Simulation summary

| Compound | Symmetry | System | Functional | Density of states within about 0.4 eV of the Fermi level [states/eV per atom] |
|---|---|---|---|---|
| VSiC$_{2}$ | P3m1 | neutral C monovacancy ($\mathrm{v_{C}}$) (site 1 of 6), supercell of 48 atoms | DFT (PBEsol) | 0.390 |